DFT results

With DFT (LDA), we obtain for a 2D slab of GeMgSe3 a DOS near EF (about ±0.2 eV) of 0.419 states/eV per atom.
With DFT-PBE, we obtain for PdNiGe2 (Pmn21) (-0.5% uniaxial strain along [100]) a DOS near EF (about ±0.2 eV) of 0.290 states/eV per atom, an E_strained − E_unstrained of 0.121 meV atom⁻¹ and an axial stress under uniaxial loading (tensile positive) of -0.137 GPa.
Calculations on intermetallic LiCd2Al2 (P4/nmm) (same cell size and shape as LiZn2Al2) with DFT-PBEsol (remark: doubtful) yield a DOS near EF (about ±0.2 eV) of 0.296 states/eV per atom.
With GFN1-xTB (tight binding), we obtain for C3Ge2PbSi4 (P3m1) a DOS near EF (about ±0.2 eV) of 0.155 states/eV per atom.
With DFT-PBE, we obtain for NiPd2In (F-43m) a DOS near EF (about ±0.2 eV) of 0.575 states/eV per atom and a Fermi-surface average of vF of 4.735 10⁵ m/s.
With DFT-PBE, we obtain for a 2D slab of MnPTe3 a DOS near EF (about ±0.2 eV) of 0.692 states/eV per atom, a DOS spin polarization near EF of -40.97 % and a highest spin magnetic moment among all atomic sites of 1.641 μB.
Calculations on MnSn2 (I4/mcm) (-0.75% biaxial strain in the (100) plane) with WC yield a DOS near EF (about ±0.2 eV) of 0.541 states/eV per atom, a DOS spin polarization near EF of -31.17 % and a highest spin magnetic moment among all atomic sites of 2.288 μB. As measured, unstrained MnSn2 (CuAl2 (C16) type, I4/mcm) has an ordered moment of 2.36 μB (for Mn, 77 K, neutron diffraction).
Calculations on FPPbSn (Amm2) with PW91 yield a DOS near EF (about ±0.2 eV) of 0.245 states/eV per atom and a Fermi-surface average of vF of 5.252 10⁵ m/s.
With PW91, we obtain for intermetallic MnPtAgGa (F-43m) a DOS near EF (about ±0.2 eV) of 0.453 states/eV per atom, a Fermi-surface average of vF of 6.447 10⁵ m/s, a DOS spin polarization near EF of -24.66 % and a highest spin magnetic moment among all atomic sites of 3.744 μB.
With optB88-vdW, we obtain for AsSb3 (Cm) (remark: doubtful) a DOS near EF (about ±0.2 eV) of 0.084 states/eV per atom.
Calculations on GeIr2Pt2Si3 (Pm) (same cell size and shape as Pt2Ni2GeSi3) with DFT-PBEsol yield a DOS near EF (about ±0.2 eV) of 0.132 states/eV per atom.
With WC, we obtain for hcp Au (P63/mmc) a DOS near EF (about ±0.2 eV) of 0.308 states/eV per atom and a Fermi-surface average of vF of 12.60 10⁵ m/s.